According to r2SCAN, La2ScAl3 (R-3m) has a R at λ = 450 nm of 60 %, a R at λ = 550 nm of 58 %, a R at λ = 633 nm of 62 % and a R at λ = 650 nm of 62 %.
At the r2SCAN level, CuAg5 (P4/mmm) shows a R at λ = 450 nm of 69 %, a R at λ = 550 nm of 89 %, a R at λ = 633 nm of 96 % and a R at λ = 650 nm of 96 %.
At the r2SCAN level, YPt2Al (Pnma) shows a R at λ = 450 nm of 52 %, a R at λ = 550 nm of 54 %, a R at λ = 633 nm of 54 % and a R at λ = 650 nm of 53 %.
At the r2SCAN level, Sc6Ag5 (Immm) shows a R at λ = 450 nm of 41 %, a R at λ = 550 nm of 37 %, a R at λ = 633 nm of 48 % and a R at λ = 650 nm of 50 %.
At the r2SCAN level, Sr2MgRh4Sn3 (P-4m2) shows a R at λ = 450 nm of 57 %, a R at λ = 550 nm of 53 %, a R at λ = 633 nm of 58 % and a R at λ = 650 nm of 59 %.
According to r2SCAN, Dy3Tl5 (Cmcm) has a R at λ = 450 nm of 57 %, a R at λ = 550 nm of 59 %, a R at λ = 633 nm of 62 % and a R at λ = 650 nm of 62 %.
At the r2SCAN level, LaHfNi2 (P4/mmm) shows a R at λ = 450 nm of 48 %, a R at λ = 550 nm of 49 %, a R at λ = 633 nm of 52 % and a R at λ = 650 nm of 51 %.
According to r2SCAN, Hf2TaB6 (P6/mmm) has a R at λ = 450 nm of 46 %, a R at λ = 550 nm of 47 %, a R at λ = 633 nm of 49 % and a R at λ = 650 nm of 51 %.
At the r2SCAN+rVV10 level, GaSnBi2 (P4/mmm) shows a R at λ = 450 nm of 77 %, a R at λ = 550 nm of 77 %, a R at λ = 633 nm of 77 % and a R at λ = 650 nm of 77 %.
According to r2SCAN, La4Ni2Ag3 (P2/m) has a R at λ = 450 nm of 46 %, a R at λ = 550 nm of 54 %, a R at λ = 633 nm of 56 % and a R at λ = 650 nm of 56 %.
According to r2SCAN, SrAu2Ga (Pnma) has a R at λ = 450 nm of 56 %, a R at λ = 550 nm of 55 %, a R at λ = 633 nm of 57 % and a R at λ = 650 nm of 58 %.
At the r2SCAN level, TiFeCuAl (F-43m) shows a R at λ = 450 nm of 48 %, a R at λ = 550 nm of 46 %, a R at λ = 633 nm of 47 % and a R at λ = 650 nm of 48 %.
At the r2SCAN level, W2Rh3Ir3 (Amm2) shows a R at λ = 450 nm of 63 %, a R at λ = 550 nm of 62 %, a R at λ = 633 nm of 59 % and a R at λ = 650 nm of 59 %.
According to r2SCAN, CaCu2Zn3 (P6/mmm) has a R at λ = 450 nm of 47 %, a R at λ = 550 nm of 76 %, a R at λ = 633 nm of 80 % and a R at λ = 650 nm of 80 %.
At the r2SCAN level, Sc2Ir4GaAl (P4/mmm) shows a R at λ = 450 nm of 34 %, a R at λ = 550 nm of 60 %, a R at λ = 633 nm of 58 % and a R at λ = 650 nm of 58 %.
At the r2SCAN level, Ba2Pt3CuGe4 (P-4m2) shows a R at λ = 450 nm of 45 %, a R at λ = 550 nm of 53 %, a R at λ = 633 nm of 62 % and a R at λ = 650 nm of 62 %.
At the r2SCAN level, Mg5AuIn2 (Pbam) shows a R at λ = 450 nm of 82 %, a R at λ = 550 nm of 82 %, a R at λ = 633 nm of 82 % and a R at λ = 650 nm of 82 %.
According to r2SCAN, Sr2RhHfO6 (Fm-3m) has a R at λ = 450 nm of 15 %, a R at λ = 550 nm of 15 %, a R at λ = 633 nm of 13 % and a R at λ = 650 nm of 13 %.
At the r2SCAN level, Zr2Rh12Si7 (P-3) shows a R at λ = 450 nm of 52 %, a R at λ = 550 nm of 57 %, a R at λ = 633 nm of 58 % and a R at λ = 650 nm of 58 %.
According to r2SCAN, RaRh4O8 (R-3m) has a R at λ = 450 nm of 27 %, a R at λ = 550 nm of 19 %, a R at λ = 633 nm of 14 % and a R at λ = 650 nm of 14 %.
According to r2SCAN, Mg3TiPt2 (Fd-3m) has a R at λ = 450 nm of 57 %, a R at λ = 550 nm of 61 %, a R at λ = 633 nm of 60 % and a R at λ = 650 nm of 60 %.
According to r2SCAN, AuGa2 (Fm-3m) has a R at λ = 450 nm of 75 %, a R at λ = 550 nm of 61 %, a R at λ = 633 nm of 56 % and a R at λ = 650 nm of 58 %.
According to r2SCAN, La3Ru2Au (P4/mmm) has a R at λ = 450 nm of 56 %, a R at λ = 550 nm of 55 %, a R at λ = 633 nm of 54 % and a R at λ = 650 nm of 55 %.
According to r2SCAN, SrYPd2Ga2 (P-3m1) has a R at λ = 450 nm of 43 %, a R at λ = 550 nm of 60 %, a R at λ = 633 nm of 67 % and a R at λ = 650 nm of 69 %.